{"formula": "Ti-Ta-Mn compound Ti2TaMn", "sg": "P4/mmm", "xc": "HSE06", "density of electronic states g(E) within roughly 0.4 eV on either side of the Fermi level [states/eV per atom]": 0.584}
{"formula": "Y-Co-Ag compound Y4CoAg", "sg": "C2/c", "case": "(100) surface, slab thickness = 8.1 Å", "xc": "PBEsol", "remark": "doubtful: the cells may differ in a second way, such as a distortion that only some of them made, so their differences needn't come from the stated change", "surface energy per unit area [J/m²]": 1.14}